DFT results

When the reaction Rh(acac)(cod)* + O* → Rh(cyclo[CCH2CH2CHCHCH2CH2CH])(acac)* + OH* on Rh(211) (acac: acetylacetonate, cod: 1,5-cyclooctadiene) is calculated with rev-vdW-DF2 (remark: this method puts whole depositions too far uphill), the energy of reaction with all species adsorbed separately is -1.12 eV.
We ran RPBE//rev-vdW-DF2 on the reaction Ir(MeCp)(cod)* + O* → Ir(MeCp)* + cyclo[CH(O)CH2CH2CHCHCH2CH2CH]* on Ir(211) (cod: 1,5-cyclooctadiene) (remark: this method puts whole depositions too far uphill) and found that its energy of reaction with all species adsorbed separately is -1.00 eV.
We ran RPBE//rev-vdW-DF2 on Al(CH3CH(CH2)CH3)2* + ScI3* → Al(CH3CH(CH2)CH3)2I* + ScI2* on the Al/Sc-terminated Al3Sc(111) surface (remark: this method puts whole depositions too far uphill; an adsorbate has partly split) and found that its energy of reaction with all species adsorbed separately is 0.95 eV.
When the dissociation of adsorbed HCOOH into adsorbed HCOO and H on Cl-precovered Mo(110) (5.3 Cl atoms per nm²) (in-plane cell area 1.12 nm²) is calculated with optB88-vdW//rev-vdW-DF2 (remark: not checked against measurements; the layer rearranges into a higher form than its reference, and a lower one may exist), the energy of reaction with all species adsorbed separately is -1.29 eV.
When Al–H bond scission in AlH* to give Al* and H* on Al-terminated Al3Ta(110) is calculated with rev-vdW-DF2 (remark: this method puts whole depositions too far uphill), the energy of reaction with all species adsorbed separately is -0.11 eV.
We ran r2SCAN+rVV10 on the reaction C2H5* → H* + C2H4(g) (β-hydride elimination; the group's β H atom goes to the C atom that bore the alkyl) at two neighbouring top atoms (C-C2H5 and C-H) on 4H-SiC(000-1) that is otherwise covered with H (A = 0.98 nm² per surface cell) (remark: not checked against measurements) and found that its reaction energy with products at infinite separation is 0.91 eV, its E_rxn, adsorbed final state, no desorption is 0.74 eV and its desorption energy of the gas-phase product is 0.16 eV.
When the reaction SiH4* → SiH3* + H* on W(110) is calculated with RPBE//rev-vdW-DF2 (remark: not checked against measurements), the energy of reaction with all species adsorbed separately is -0.36 eV.
When NH3* → NH2* + H* on Si-terminated TiSi(210) (b < c < a) is calculated with r2SCAN+rVV10//rev-vdW-DF2 (remark: not checked against measurements), the energy of reaction with all species adsorbed separately is 0.27 eV.
When the H-elimination step cyclo[CH2CH2CH2CH2CH2CH2CH2CH]* → cyclo[CH2CH2CH2CH2CH2CH2CHCH]* + H* on an IrAl(110) slab with Al/Ir termination is calculated with optB88-vdW//rev-vdW-DF2 (remark: not checked against measurements), the energy of reaction with all species adsorbed separately is -0.67 eV.
When the reaction SiH3(g) + Cl* → SiH3Cl(g) (abstraction by a radical) at a surface Ge atom next to Si on chlorine-passivated silicon (001) surface with 2×1 periodicity (A = 2.36 nm² per surface cell) is calculated with HSE06-D3(BJ)//r2SCAN+rVV10 with a CCSD(T) cluster correction (remark: not checked against measurements), the energy of reaction between isolated reactants and isolated products is -1.07 eV, the reaction energy to the adsorbed product state, referenced to the separated reactants, before desorption is -1.38 eV and the desorption energy of the gas-phase product is 0.30 eV.
When CH* dissociation to C* and H* on the N/Ti termination of TiN(100) is calculated with optB88-vdW//rev-vdW-DF2 (remark: not checked against measurements), the energy of reaction with all species adsorbed separately is 0.94 eV.
When the rearrangement of adsorbed Ta(NH3)F3 to adsorbed Ta(NH2)(HF)F2 on the N-terminated (10-11) surface of ε-TaN is calculated with RPBE//rev-vdW-DF2 (remark: this method puts whole depositions too far uphill), the energy of reaction with all species adsorbed separately is 1.34 eV.
When the etch step (*Ge)2GeCl2 + Cl(g) → (*Ge)GeCl3 + *Ge• (Cl• breaking the Ge-Ge back bond; once the site has reacted with 1 Cl2) on (2×1)-reconstructed Ge(100) carrying one Cl on every dimer atom (surface area of 1.28 nm² per cell) is calculated with HSE06-D3(BJ)//r2SCAN+rVV10 (remark: not checked against measurements; includes the strain of a crowded layer; the path was followed in a higher electronic state; without the halogen atom's spin-orbit coupling), the ΔE from the separated reactants to the product is -2.21 eV.
When the reaction Ta((CH3)3CN)(N(CH3)2)2* → Ta((CH3)3CN)(N(CH3)2)* + N(CH3)2* on Si-terminated TaSi2(10-12) is calculated with rev-vdW-DF2 (remark: this method puts whole depositions too far uphill), the energy of reaction with all species adsorbed separately is -0.66 eV.
When the reaction CH2* + O* → CH* + OH* on Ru(10-11) is calculated with RPBE//rev-vdW-DF2 (remark: not checked against measurements), the energy of reaction with all species adsorbed separately is -0.24 eV.
We ran r2SCAN+rVV10 on the reaction SnH3* → SnH* + H2(g) (elimination from an adsorbed fragment; the group's H leaves with one of its own H atoms) at two bonded surface atoms (Si-SnH3 and Si-H) on otherwise H-covered Si(110) (1.25 nm² cell) (remark: not checked against measurements; the surface rearranged as it relaxed) and found that its reaction energy with products at infinite separation is 0.58 eV, its E_rxn, adsorbed final state, no desorption is 0.48 eV and its desorption energy of the gas-phase product is 0.10 eV.
We ran r2SCAN+rVV10 on the reaction [C2H3O2]* + Ta(NMe2)5 → NMe2* + [C2H3O2]Ta(NMe2)4 (Ta(NMe2)5 = pentakis(dimethylamido)tantalum) at a full inhibitor layer of acetic acid (bound by AcOH + OH* → C2H3O2* + H2O; 3.4 per nm²) on amorphous SiO2 with 4.1 OH per nm² (1.45 nm² cell) (remark: not checked against measurements; one patch of a glass that a learned potential made; the slab has a lower form) and found that its energy change of reaction from isolated reactants to adsorbed products is -1.60 eV and its ΔE, separated reactants → separated products is -0.82 eV.
We ran optB88-vdW//rev-vdW-DF2 on the reaction Si(CH3)2(N(C(CH3)(NCH3))(CH3))* → Si(CH3)(N(C(CH3)(NCH3))(CH3))* + CH3* on Cu(111) (remark: not checked against measurements) and found that its energy of reaction with all species adsorbed separately is 1.07 eV.
We ran optB88-vdW//rev-vdW-DF2 on the reaction Si3H8* + F* → SiH3SiH2SiH2* + HF* on Si-terminated tetragonal MoSi2(112) (remark: not checked against measurements) and found that its energy of reaction with all species adsorbed separately is 0.91 eV.
We ran r2SCAN+rVV10//rev-vdW-DF2 on the reaction SiC* → C* + Si* on Si-terminated C54-TiSi2(111) (remark: not checked against measurements; the surface itself rearranges) and found that its energy of reaction with all species adsorbed separately is 0.58 eV.
When Si2H6(a) + F(a) → SiH3SiH2(a) + HF(a) on Mo3Si(110) (Si-terminated) is calculated with rev-vdW-DF2 (remark: not checked against measurements; an adsorbate has partly split), the energy of reaction with all species adsorbed separately is 0.63 eV.
We ran r2SCAN+rVV10//rev-vdW-DF2 on the elementary step CH3CH2C* → CH3CHC* + H* on β-Mo2N(001) (Mo/N termination) (remark: not checked against measurements) and found that its energy of reaction with all species adsorbed separately is -0.14 eV.
We ran r2SCAN on r2SCAN+rVV10 geometries on the reaction Si-O + H2O → Si-OH + H-O of one molecule with one Si-O bond in Y2Si2O7 (amorphous) (single site picked for low TS energy, d(Si–O) = 1.57 Å, attacked Si coordination 4 O, leaving O coordination 1 Si + 1 Y, ∠Si–O–Y = 139°) (remark: the same calculation in r2SCAN+rVV10 missed its lab check on reaction energies; a learned potential made the glass; other bonds change too; the search is unsure in glasses with a metal; the attacked bond doesn't fully break; includes a lasting rearrangement of the glass) and found that its ΔE_rxn (vs. free molecule + empty glass, negative = favourable) is -0.18 eV.
When the C–C scission C2(a) → 2 C(a) on the Pt(111) slab is calculated with rev-vdW-DF2 (remark: not checked against measurements), the energy of reaction with all species adsorbed separately is -1.22 eV.